DFT results

Q: What does HSE06 give for substitutional Sb on the Si site near the Si(001) surface covered with Si₄O₅N₂ (a-Si₄O₅N₂ side, 1.2 Å from interface 2, local coordination 1 N + 3 O) (remark: one site in one model; not converged with the cell's size; this method missed its lab check; includes rebonding)?
A: The vertical level above valence band of Si (charge -1 to 0) is 0.50 eV, the relaxation energy after the vertical transition (charge -1 to 0) is 0.53 eV and the mass-weighted displacement ΔQ between the charge states (0/-1) is 13.7 amu^½ Å.

Task: estimate the HSE06 result for an interstitial H atom near the interface of a SiO₂ layer on Si(001) (1.2 Å deep in the Si from interface 1, bonds to 2 Si at charge +1 vs. 1 Si at charge -1) (remark: one site in one model; a metastable level; this method missed its lab check; includes rebonding).
Answer: vertical level above valence band of Si (charge +1 to 0) 1.18 eV, relaxation energy after the vertical transition (charge +1 to 0) 0.40 eV, vertical level above valence band of Si (charge 0 to +1) 0.13 eV, relaxation energy after the vertical transition (charge 0 to +1) 0.65 eV and mass-weighted displacement ΔQ between the charge states (+1/0) 4.6 amu^½ Å